Calculated properties

Sr-doped tetragonal (P42/nmc) Hf₀.₅Zr₀.₅O₂ with Sr on 3.12% of cation sites and compensating vacancies on 1.56% of O sites, clamped to the polar phase's (111) plane at +3% biaxial strain, in its own lowest orientation, one quasi-random Zr16Hf15SrO63 cell | DFT (LDA) (remark: the same calculation in r2SCAN+rVV10 missed its lab check; the tetragonal cell is distorted, and is tetragonal only on average) | relative energy with respect to the ferroelectric Pca2_1 film -6.3 meV per formula unit
Gd-substituted polar orthorhombic HfO₂ with Gd on 6.25% of cation sites and 1.56% of the O sites vacant to compensate it, clamped to the polar phase's (111) plane at -2% biaxial strain, in its own lowest orientation, one quasi-random Hf30Gd2O63 cell | HSE06 on r2SCAN+rVV10 geometries (remark: not checked against measurements) | relative energy with respect to the ferroelectric Pca2_1 film -0.7 meV per formula unit
antipolar orthorhombic (Pbca) HfO2 with Y on 6.25% of the cation sites and compensating vacancies on 1.56% of the O sites, clamped to the polar phase's (111) plane at -1% biaxial strain, in its own lowest orientation, one quasi-random Hf30Y2O63 cell | HSE06 on r2SCAN+rVV10 geometries (remark: not checked against measurements) | relative energy with respect to the ferroelectric Pca2_1 film -10.2 meV per formula unit
antipolar orthorhombic (Pbca) Hf₀.₅Zr₀.₅O₂ doped with 3.12 cat.% Ba, charge-compensated by oxygen vacancies on 1.56% of the O sites, clamped to the polar phase's (111) plane at -3% biaxial strain, in its own lowest orientation, one quasi-random Zr16Hf15BaO63 cell | DFT (r2SCAN) (remark: not checked against measurements) | relative energy with respect to the ferroelectric Pca2_1 film -33.9 meV per formula unit